First-principles data

[r2SCAN] ordered TlO3Br0.5Cl0.5 [R3m]: energy of mixing from TlO3Cl and TlO3Br in the R3m structure = 3.852 meV/atom, highest zone-centre vibration of the computed cell = 926.4 cm⁻¹